Calculated properties

crystal & symmetry & functional & result \\
\hline
scheelite-type LiErF4 & - & r2SCAN meta-GGA & electrons per atom (filled shells, Er 5d) 1.0; band centre from the valence band top (filled shells, Er 5d) -2.14 eV; electrons per atom (filled shells, F 2p) 5.6; band centre from the valence band top (filled shells, F 2p) -1.23 eV \\
ZrPt2Cu2 & C2/m, monoclinic & r2SCAN meta-GGA & mean Bader basin volume (Zr) 12.2 Å³; mean Bader basin volume (Pt) 19.2 Å³; mean Bader basin volume (Cu) 12.1 Å³ \\